| formula | symmetry | theory | result |
|---|---|---|---|
| C₇H₁₂AgBrN₂O₇S | P-1 | r2SCAN+rVV10 | mean Bader charge (Ag) 0.60 e; mean Bader charge (C) 0.31 e; mean Bader charge (O) -1.31 e; mean Bader charge (N) -1.16 e; mean Bader charge (H) 0.45 e; mean Bader charge (S) 3.41 e |
| K₃(B₁₂H₁₂)I | R-3m | DFT-r2SCAN | mean Bader charge (K) 0.88 e; mean Bader charge (B) 0.50 e; mean Bader charge (H) -0.66 e; mean Bader charge (I) -0.78 e |
| La₂Ru₄IrB₄ | Fmmm | DFT-r2SCAN | mean Bader charge (La) 1.54 e; mean Bader charge (Ru) -0.31 e; mean Bader charge (Ir) -0.80 e; mean Bader charge (B) -0.26 e |
| Y4SbAs2Se | P2/m | r2SCAN+rVV10 | mean Bader charge (Y) 1.78 e; mean Bader charge (Sb) -1.77 e; mean Bader charge (As) -1.92 e; mean Bader charge (Se) -1.51 e |